When Mo on Si's site in diamond cubic Si in Fd-3m (charge -1, 1 unpaired electron) is calculated with r²SCAN, the Mo–Si distance to the 4 nearest Si neighbors is 2.41 angstrom.